DFT results

- polar orthorhombic (Pca21) Hf0.5Zr0.5O2 with La on 12.5% of the cation sites and Mo on 6.25% of the cation sites, stress-free, one quasi-random Hf13Zr13La4Mo2O64 cell, uniform polarization reversal with oxygen crossing the cation planes, through Pbcm: HSE06 on r²SCAN+rVV10 geometries computed band gap (at the transition state) 2.66 eV
- polar orthorhombic Hf₀.₅Zr₀.₅O₂ (space group 29) with cation-site Sr at 3.12% and compensating O vacancies on 1.56% of the O sublattice, on a (111) polar-phase template at +3% epitaxial strain, in its own energetically favored orientation, one Zr₁₆Hf₁₅SrO₆₃ quasirandom configuration: HSE06 on r²SCAN+rVV10 geometries (remark: not checked against measurements) computed band gap (counting any defect levels) 5.17 eV
- polar orthorhombic HfO₂ (space group 29) with cation-site Gd at 12.5% and compensating O vacancies on 3.12% of the O sublattice, film orientation (111), biaxial strain 0%, one Hf₂₈Gd₄O₆₂ SQS, switching path: uniform, polar ↔ spacer layer swap: HSE06 on r²SCAN+rVV10 geometries (remark: 4f levels left out) computed band gap (at the transition state) 5.46 eV
- bilayer of GaSe-type GaInTe2 (Te-In-Ga-Te from the bottom) on GaSe-type GaInTe2 (Te-Ga-In-Te from the bottom) in AbbA CbbC stacking, atomic planes listed from the bottom, A/B/C for anions and a/b/c for cations: HSE06 on r²SCAN+rVV10 geometries (remark: not checked against measurements) computed band gap 1.62 eV
- Ba/Zr co-doped SrTiO₃ perovskite (2 Ba replacing Sr and 2 Zr replacing Ti per 8 f.u.), one quasirandom cell, free-standing (stress-free), SG Cc (No. 9): DD-PBE0 on r²SCAN+rVV10 geometries (remark: not checked against measurements) computed band gap 4.03 eV
- polar orthorhombic HfO₂ (space group 29) with cation-site Al at 12.5% and compensating O vacancies on 3.12% of the O sublattice, on a (001) polar-phase template at -2% epitaxial strain, in its own energetically favored orientation, one Hf₂₈Al₄O₆₂ quasirandom configuration: HSE06 on r²SCAN+rVV10 geometries (remark: not checked against measurements) computed band gap (counting any defect levels) 5.46 eV
- AbbA CaB-stacked SnSSe/GaSe heterobilayer with SnSSe on top, ordered Se-Sn-S from the bottom, stacking sequence read from the bottom up, capital letters denote anions, lattice-matched by strain: HSE06 on r²SCAN+rVV10 geometries (remark: not checked against measurements) computed band gap 1.31 eV
- InS/SnSe₂ bilayer with InS in the GaSe structure on top, parallel, AbC AbbA stacking, stacking sequence read from the bottom up, capital letters denote anions, lattice-matched by strain: r²SCAN+rVV10 (remark: not checked against measurements) computed band gap 1.13 eV